Computed values

compound, symmetry, case, functional, remark, calculated band gap [eV], lab value
Mg2La2Sb2N, I4/mmm, -, DFT-PBEsol, -, 0.00, -
1T-tin(IV) sulfide, -, under 4.5 GPa, rev-vdW-DF2, -, 0.77, "SnS2 (2H, P-3m1) at ambient pressure: band gap = 2.2 eV (indirect)"
ordered Sr0.5Ba0.5CuAs, P-3m1, -, HSE12, doubtful, 0.65, -
Li2ClBr, P-4m2, at 1 GPa, DFT-PBEsol, -, 5.19, -
MgZn2WAs4, I-42m, -, SCAN, -, 0.00, -
Sc4TiO4, I4/m, on the lattice of Sc4TiN4, MS2, -, 0.00, -
CsRbTeF6, P3, -, vdW-DF3-opt1, doubtful: it relaxed to a cell whose proportions differ from the given one's by over 8%, 3.84, -
CoPdSi4, R-3m, -, HSEsol+SOC, -, 0.00, -